DFT results

formula, case, method, remark, smallest r(F–Hf) to a substrate atom [angstrom], largest F(adsorbate)–Hf(surface) bond distance [angstrom], height h above the top non-H atom of the adsorbate-free slab [angstrom]
amorphous HfO2 with 6.7 OH groups/nm², "F atom (bonded to 2 Hf of the surface) of reacted ClF3 (split into ClF (with no bond to the surface) and 2 × F (on Hf)), coverage = 0.84/nm2", r2SCAN+rVV10, "one small patch, and a learned potential made the glass; other products may be lower", 2.13, 2.25, -2.5